Computed values

Crystal & Space group & Functional & Bulk modulus [GPa] & experiment \\
\hline
CsPO2N2H4 & No. 96 & r²SCAN & 23 & - \\
AlZnSbTe & No. 26 & r²SCAN & 52 & - \\
Ga2O3 & No. 36 & r²SCAN & 60 & Ga2O3 (β, C2/m): bulk modulus 202 GPa \\
Sr5Sn2P6 & Pbam & r²SCAN+rVV10 & 50 & - \\